Computed values

crystal, symmetry, system, method, remark, result
Cd3S2Se, "Cm, No. 8", -, DFT (PBEsol), -, mean electron effective mass 0.09 m_e
MnLiAsO4, "I-4, No. 82", +1.6% uniaxial strain along [001], DFT (PBE), -, volume 14.1 Å³/atom
Al2B3N5, C2, +3% biaxial strain in the (001) plane, PET-OMAD-S (machine-learned potential), -, "energy relative to the unstrained cell 22.83 meV/atom; mean in-plane stress, positive in tension 15.51 GPa"
BiAuAsF, "P3m1, No. 156", on the lattice of AuBiPF, revPBE+D3(BJ), "doubtful: a control may not isolate what it is meant to, or may not be quite as described", density of states within about 0.2 eV of the Fermi level 0.608 states/eV per atom; mean Fermi velocity 4.819 10⁵ m/s
RbSb2, "Fd-3m, No. 227", on the lattice of KSb2, PET-OMAD-S (machine-learned potential), -, bulk modulus 40 GPa
WTeO6, P4/mmm, -, SevenNet-0 (machine-learned potential), -, volume 14.1 Å³/atom
AlIn2P2Sb, "P3m1, No. 156", on the lattice of In2AlAs2Sb, DFT (r2SCAN), -, mean distance to the nearest neighbour 2.616 Å; mean distance from the P site to its 4 nearest neighbours 2.610 Å
ordered In0.5Al0.5P0.5As0.5, "R3m, No. 160", +6.75% shear strain between [1-100] and [0001], GFN1-xTB (tight binding), -, energy relative to the unstrained cell 5.181 meV/atom; shear stress 1.083 GPa